DFT results

PBEsol predicts that Cs3AuS [P63/mmc] has a formation energy of -0.56 eV atom⁻¹.